Computed values

Compound; Symmetry; System; Functional; Remark; Result
amorphous InGaZnO_x (In/Ga/Zn molar ratio 1/3/2); -; "O atom (bonded to 2 In, 1 Ga and 1 Zn; 2.91 Å from the defect) at an O vacancy holding one H (charge -1; as H on metal; the missing O was bonded to 1 In, 1 Ga and 1 Zn; nearest metals Zn at 1.5 Å, Ga at 1.6 Å, In at 2.4 Å, Ga at 3.1 Å and Zn at 3.3 Å)"; DFT (r2SCAN); "not checked against measurements; a learned potential made the glass; the structure isn't a minimum in HSE06; metals trap two of the electrons, and in HSE06 such forms are almost never as stable as charge +1; without the cell's charged background, about 0.2 eV higher per unit of positive charge; with the core hole its sign may differ"; "O 1s binding energy shift in the initial-state approximation, relative to the O mean in the pristine film 0.23 eV; initial-state O 1s core-level shift (CLS) from the same atom's binding energy in the pristine structure 0.10 eV"
organosilicate glass (SiCOH) with one methyl group to three Si (modelled as Si30C10O55H30); -; reaction Si-CH3 + HF → Si-F + CH4 of one molecule with one Si-CH3 bond, at one 1.84 Å bond picked as typical, with the attacked Si bonded to 3 O and 1 C, and the leaving C to 3 H and 1 Si at angles of 111°, 111° and 111° to the bond; transition-state theory on r²SCAN+rVV10; "not checked against measurements; the glass is a bond-switching model; no tunnelling or back reaction"; log10 of the frequency factor in s⁻¹ at 900 °C, zero-point term included 12.0
clean Ru(0001); -; "HfCl4 adsorbed on a full inhibitor layer of butanoic acid (bound by nPrCOOH → C4H7O2* + ½ H2; 6.3 per nm²), less one molecule per cell,, cell footprint 1.57 nm²"; optB88-vdW//r²SCAN+rVV10; not checked against measurements; molecular E_ads, negative for exothermic adsorption -0.46 eV
dissociation step *Al(C₂H₅)F → *AlF + *C₂H₅ on the (110) facet of CoAl terminated by both Al and Co; -; -; rev-vdW-DF2; this method puts whole depositions too far uphill; energy change of the surface reaction, each species adsorbed on its own -0.23 eV
the reaction CH3C(CH2)NCH* → CH3C(CH)NCH* + H* on Si-terminated CoSi2(111); -; -; harmonic transition-state theory on RPBE//rev-vdW-DF2; -; "log10 of the rate constant of the forward reaction in s⁻¹ at 200 °C 7.0; log10 of the rate constant of the forward reaction in s⁻¹ at 300 °C 8.0; log10 of the rate constant of the forward reaction in s⁻¹ at 400 °C 8.7; common logarithm of the rate constant of the back reaction in s⁻¹ per site, at 300 °C and unit coverages 8.1"
As in place of one Mo atom 0.7 Å below the Mo(111) surface; -; -; rev-vdW-DF2; this method missed its lab check on pure metals; "substitution energy E_sub with AsH₃ gas minus 3/2 H₂ as the As reservoir and solid Mo as the Mo reservoir -1.87 eV; E_seg (vs. equivalent site 5.2 Å deep, negative when this site is preferred) -1.71 eV"
am-InGaZnO₄; -; O atom (bonded to 1 In, 1 Ga and 2 Zn at 1.93 to 2.28 Å), pristine structure from quench run 1; r²SCAN with semicore states; "such values missed their lab check; a learned potential made the glass"; ¹⁷O quadrupole coupling constant (C_Q) -1.70 MHz
single adatom of Mo on Cu(111) with one quarter of its top-layer sites taken by Ga; -; -; r²SCAN+rVV10; "this method missed its lab check on metal adatoms; the added element's arrangement is assumed"; E_ads (vs. isolated atom, negative = bound) -2.437 eV
intermediate in the aqueous cleavage of the Ga-P bond of Ga(OH)2(H2O)-PH2 (a cluster model of GaP) by water (helped by NH3); -; "3 further explicit waters, etchant at 1 mol/L, hydrolysis; at this point: with the bond whole and no new group other than water on the metal"; B3LYP-D4/C-PCM; -; Ga–P(leaving group) distance 2.754 Å
Al₂O₃ (amorphous, 7.2 surface OH per nm²); -; "O atom (bonded to C and Ti; accepting an H bond from O; one of 3 alike) of intact adsorbed Ti(OMe)4, coverage = 0.90/nm2"; r²SCAN+rVV10; "one small patch, and a learned potential made the glass; the surface is metastable, as it has a lower form"; "bonded O–C distance 1.42 Å; bonded O–Ti distance 1.83 Å; H···A hydrogen-bond length (accepted from O) 1.65 Å; vertical distance above the highest heavy atom of the adsorbate-free surface -0.2 Å"
ZnTe; F-43m; interstitial Ta, in the growth that favours it most, with chemical potentials relative to the elements of 0 eV for Ta; r²SCAN+rVV10 with HSE06 band edges; "a lower state may be missing; not checked against measurements"; "formation energy (charge +2, Fermi level at VBM) 1.75 eV; formation energy (charge +1, Fermi level at VBM) 3.02 eV; formation energy (charge 0, Fermi level at VBM) 4.79 eV; formation energy (charge -1, Fermi level at VBM) 7.03 eV; formation energy for E_F in the middle of the band gap 4.07 eV"
alpha-Ga2O3; R-3c; -; PBEsol (partly with r²SCAN force constants) + 3- and 4-phonon and isotope scattering; not checked against measurements; "mean inverse phonon lifetime at 1.5 THz and 300 K 43 ns⁻¹; mean inverse phonon lifetime at 2 THz and 300 K 76 ns⁻¹; mean inverse phonon lifetime at 3 THz and 300 K 200 ns⁻¹; mean inverse phonon lifetime at 4 THz and 300 K 380 ns⁻¹; mean inverse phonon lifetime at 6 THz and 300 K 420 ns⁻¹; mean inverse phonon lifetime at 8 THz and 300 K 940 ns⁻¹"